PBEsol run on lead(II) fluoride (Fm-3m, no. 225) finished: bulk modulus = 77 GPa; vs experiment: bulk modulus 60.17 GPa (fluorite, single crystal, 298 K, adiabatic, resonance)
PET-MAD-S 1.6 (machine-learned potential) run on MgZn2S2Se (P3m1, no. 156) finished: bulk modulus = 64 GPa